DFT results

1. tetragonal LaOCl (space group P4/nmm): PBE+D3(BJ) average ε_∞ 4.288, isotropically averaged refractive index n(λ → ∞) 2.071, birefringence (n_e − n_o) -0.060
2. ordered ZnS0.5Se0.5 (space group P-4m2), +3% equibiaxial strain in (100): DFT (PBEsol) (remark: doubtful) average ε_∞ 6.851
3. LaSc2S4Br (space group P4/mmm): DFT (r2SCAN) (remark: doubtful) average ε_∞ 5.311, isotropically averaged refractive index n(λ → ∞) 2.305
4. K2CuAs (space group Cmcm), at 4.5 GPa: DFT (PBE) (remark: doubtful) average ε_∞ 7.024, isotropically averaged refractive index n(λ → ∞) 2.650
5. zinc-blende BP (space group F-43m): DFT-LDA average ε_∞ 9.150, isotropically averaged refractive index n(λ → ∞) 3.025, birefringence (n_e − n_o) 0.000 [experimental value: electronic permittivity 7.8 (300 K), refractive index 3.1 (at 589 nm)]
6. Rb3NbO8 (space group I-42m): r²SCAN+D3(BJ) average ε_∞ 2.669, isotropically averaged refractive index n(λ → ∞) 1.634, birefringence (n_e − n_o) -0.001
7. Ba2OTe (space group P3m1), at 1.5 GPa: DFT (PBE) (remark: doubtful) average ε_∞ 4.944
8. AgTlI2 (space group I4/mcm), -1% biaxial strain in the (001) plane: DFT (PBEsol) (remark: doubtful) average ε_∞ 7.330, isotropically averaged refractive index n(λ → ∞) 2.707